DFT results

ReCl₆ (R3̄, no. 148), -3% uniaxial strain along [0001] by WC => density of electronic states g(E) within roughly 0.2 eV on either side of the Fermi level 0.603 states/eV per atom, spin polarization P close to the Fermi level 68.08 %, maximum local spin moment 0.708 Bohr magnetons
W₃MoO₁₂ (Pmm2, no. 25) by DFT-LDA (remark: doubtful: it includes the strain energy of another functional's geometry) => E_f -2.52 eV atom⁻¹
CsKH₆GeO₆ (R3, no. 146) by r2SCAN meta-GGA (remark: doubtful) => cell length c 12.33 Å
CdCuPb₂O₄ (I4mm, no. 107) by r2SCAN+rVV10 => mean atomic volume 16.6 Å³ per atom
LiRuZn₂ (Fm3̄m, no. 225), on the lattice of ScRuZn2 by r2SCAN meta-GGA => average vF 4.512 10⁵ m/s
SnCu (P4/mmm) by DFT (PBE) => stiffness matrix element C44 -1.74 GPa
AlN by PET-OMat-S (machine-learned potential) => energy relative to zinc blende -21.43 meV atom⁻¹
In4TeSeS2 (P3m1) by MACE-MPA-0+D3(BJ) (machine-learned potential) => E_f -0.46 eV atom⁻¹
GeSi₄C₅ (Cm, no. 8) by GFN1-xTB (tight binding) => average electron effective mass 0.41 m0
antifluorite Na₂Se by HSE06@PBE => calculated direct gap Eg,dir 2.854 eV
Na2Fe3P2Cl2 (C2/c) by DFT (PBEsol) => D_calc 3.695 g/cc, ⟨dNN⟩ 2.403 Å, lattice parameter a 5.227 Å, length of lattice vector b 25.98 Å, cell length c 5.261 Å, β angle of the conventional unit cell 119.4 degrees
LuIn₂Bi₂As (P6̄m2, no. 187) by SCAN => density of electronic states g(E) within roughly 0.2 eV on either side of the Fermi level 0.061 states/eV per atom